Calculated properties

Q: What does r2SCANh give for triclinic Sr$_{16}$UW$_{7}$O$_{40}$ (#1)?
A: The atomic volume is 14.0 Å^3/atom.